Computed values

crystal	space group	case	functional	remark	result
A15 Ta3Au	-	Ir substitutional on Au (IrAu), on 1 of 8 sublattice sites	hybrid DFT (HSE06)	-	density of states N(E) averaged over approximately EF ± 0.4 eV 0.839 states/eV per atom
Ru7Rh2Pt5	P3m1	Au substitutional on Pt (AuPt) (site 2 of 5), Au doping level: 6.67%	DFT (PBEsol)	-	density of states N(E) averaged over approximately EF ± 0.4 eV 1.155 states/eV per atom
Cu17In2	R-3m	-	hybrid DFT (HSE06)	-	density of states N(E) averaged over approximately EF ± 0.4 eV 0.257 states/eV per atom
Hf4AuGeN2	P-6m2	Ga substitutional on Au (GaAu), on 1 of 4 sublattice sites	DFT (LDA)	doubtful	density of states N(E) averaged over approximately EF ± 0.4 eV 0.393 states/eV per atom
InGa3N2Sb2	C2	Cd substitutional on In (CdIn), on 1 of 4 sublattice sites	DFT (LDA)	-	density of states N(E) averaged over approximately EF ± 0.4 eV 0.229 states/eV per atom
NbW2S3Te3	Cm	Se substituting for S (site 2 of 3), 1 in 9	r²SCAN+rVV10+SOC	-	density of states N(E) averaged over approximately EF ± 0.4 eV 0.322 states/eV per atom
LaMnNP	P4/nmm	Ba substitutional on La (BaLa), on 1 of 8 sublattice sites	HISS	doubtful: the cell isn't fully relaxed	density of states N(E) averaged over approximately EF ± 0.4 eV 0.134 states/eV per atom; spin polarization P close to the Fermi level 18.21 %; total magnetic moment per cell 29.08 μB; highest spin magnetic moment among all atomic sites 3.916 μB
HfTiMoSi6	P2	Zr substitutional on Hf (ZrHf), on 1 of 4 sublattice sites	DFT (r2SCAN)	-	density of states N(E) averaged over approximately EF ± 0.4 eV 0.271 states/eV per atom
Nb3V2C2N3	P3m1	neutral V vacancy (next to 3 C and 3 N), 40-atom cell	hybrid DFT (HSE06)	-	density of states N(E) averaged over approximately EF ± 0.4 eV 0.309 states/eV per atom
ZrCoCu4	F-43m	neutral Co vacancy defect (VCo), 24-atom simulation cell	DFT (r2SCAN)	-	density of states N(E) averaged over approximately EF ± 0.4 eV 0.546 states/eV per atom; spin polarization P close to the Fermi level -18.29 %; highest spin magnetic moment among all atomic sites 1.740 μB
Nb2Mo2S7Se	Pm	neutral S vacancy (site 6 of 7), 24-atom cell	r²SCAN+D3(BJ)	-	density of states N(E) averaged over approximately EF ± 0.4 eV 0.443 states/eV per atom
BaIrNiZn	R3m	Au substitutional on Zn (AuZn), on 1 of 8 sublattice sites	r²SCAN+rVV10	-	density of states N(E) averaged over approximately EF ± 0.4 eV 0.617 states/eV per atom
Nb5Cu4Si4	I4/m	Pb substitutional on Si (PbSi), on 1 of 12 sublattice sites	HISS	-	density of states N(E) averaged over approximately EF ± 0.4 eV 0.235 states/eV per atom
Ba2Pt3AgSn4	P-4m2	-	HISS	-	density of states N(E) averaged over approximately EF ± 0.4 eV 0.377 states/eV per atom
TiAu3Zn2	P4/mmm	-	DFT (PBEsol)	-	density of states N(E) averaged over approximately EF ± 0.4 eV 0.522 states/eV per atom; spin polarization P close to the Fermi level 5.19 %; highest spin magnetic moment among all atomic sites 0.621 μB
V6RhCo	Pm-3	Ni substitutional on Co (Ni_Co), on 1 of 4 sublattice sites	HLE17	-	density of states N(E) averaged over approximately EF ± 0.4 eV 1.282 states/eV per atom
Pd2Si	P31m	-	optB88-vdW	-	density of states N(E) averaged over approximately EF ± 0.4 eV 0.229 states/eV per atom
BaCu2Si	Pmmn	neutral interstitial Cu (Cu_i), 32-atom simulation cell	hybrid DFT (HSE06)	-	density of states N(E) averaged over approximately EF ± 0.4 eV 0.296 states/eV per atom
Mg2Co3Ga	R-3m	neutral Ga-on-Co antisite defect (GaCo), 24-atom simulation cell	TM	-	density of states N(E) averaged over approximately EF ± 0.4 eV 0.640 states/eV per atom; spin polarization P close to the Fermi level -36.67 %; total magnetic moment per cell 13.75 μB; highest spin magnetic moment among all atomic sites 1.403 μB
NbW3SSe7	Pm	-	GFN1-xTB (tight binding)	-	density of states N(E) averaged over approximately EF ± 0.4 eV 0.392 states/eV per atom
Nb3Mo3CN5	P3m1	B substitutional on C (BC), on 1 of 4 sublattice sites	hybrid DFT (HSE06)	-	density of states N(E) averaged over approximately EF ± 0.4 eV 0.343 states/eV per atom
BaNi4Au8	I4/mmm	-	SCAN+rVV10	-	density of states N(E) averaged over approximately EF ± 0.4 eV 0.808 states/eV per atom
La2Co3RuGe4	C222	Rh substitutional on Co (RhCo) (site 2 of 3), on 1 of 9 sublattice sites	DFT (r2SCAN)	-	density of states N(E) averaged over approximately EF ± 0.4 eV 0.560 states/eV per atom; spin polarization P close to the Fermi level 9.59 %; highest spin magnetic moment among all atomic sites 0.946 μB
RuCoNiAl3	P4mm	-	AM05	-	density of states N(E) averaged over approximately EF ± 0.4 eV 0.456 states/eV per atom
Ge3Si8C	Cm	-	hybrid DFT (HSE06)	-	density of states N(E) averaged over approximately EF ± 0.4 eV 0.031 states/eV per atom
MgTi2O4 spinel	Fd-3m	Mn substitutional on Ti (MnTi), Mn doping level: 25%	DFT (LDA)	-	density of states N(E) averaged over approximately EF ± 0.4 eV 0.451 states/eV per atom; spin polarization P close to the Fermi level -5.66 %; total magnetic moment per cell 3.684 μB; highest spin magnetic moment among all atomic sites 4.434 μB
Heusler MnCo2Si	Fm-3m	Ru substituting for Mn, 1 in 8	HISS	-	density of states N(E) averaged over approximately EF ± 0.4 eV 0.317 states/eV per atom; spin polarization P close to the Fermi level -9.75 %; total magnetic moment per cell 41.1 μB; highest spin magnetic moment among all atomic sites 3.658 μB
USbBi	P4/nmm	-	DFT (PBEsol)	-	density of states N(E) averaged over approximately EF ± 0.4 eV 2.249 states/eV per atom; highest spin magnetic moment among all atomic sites 1.969 μB
Ba2SrPd4Bi3	C222	Cd substitutional on Bi (CdBi) (5-fold site), on 1 of 9 sublattice sites	DFT (PBEsol)	-	density of states N(E) averaged over approximately EF ± 0.4 eV 0.454 states/eV per atom
Nb2GaC	R-3m	neutral Nb-on-Ga antisite defect (NbGa), 28-atom simulation cell	DFT (PBEsol)	-	density of states N(E) averaged over approximately EF ± 0.4 eV 0.421 states/eV per atom
HfZr2O	Pnna	neutral Hf vacancy defect (VHf), 32-atom simulation cell	DFT (PBEsol)	-	density of states N(E) averaged over approximately EF ± 0.4 eV 0.642 states/eV per atom
Sr2TiNbB8	Immm	-	AM05	-	density of states N(E) averaged over approximately EF ± 0.4 eV 0.308 states/eV per atom